triclinic Zr$_{15}$N$_{16}$ in P-1, No. 2, Zn in an interstitial position by r2SCAN → voltage on addition of one Zn atom -0.32 V, partial atomic volume of a single added Zn atom 1.4 Å3, change in the cell's net magnetic moment due to a single zinc interstitial 0.00 μB
rhombohedral SrUO$_{4}$ by derived from a search for surface states (r2SCAN) → fraction of the bulk semilocal band gap retained at the surface 97 %